First-principles data

When Zr at the Σ9 (114)[1-10] symmetric tilt grain boundary in fcc Cu (substituting for Cu 0.6 Å from the boundary plane, one solute atom per 1.08 nm²) is calculated with r2SCAN meta-GGA (remark: this method missed its lab check), the energy change on moving the solute from a substitutional site in bulk Cu to the segregation site is -0.03 eV.